{"formula": "2H-SiC", "case": "-0.8% (10-10) biaxial strain", "xc": "GFN1-xTB (tight binding)", "hole effective mass (harmonic mean over directions) [m_0]": 1.082, "ΔE vs. the undeformed cell [meV per atom]": 2.121, "mean biaxial stress (tension positive) [GPa]": -3.776, "experiment": "unstrained SiC (alpha, wurtzite, P63mc): hole mass = 1 m_e (300 K)"}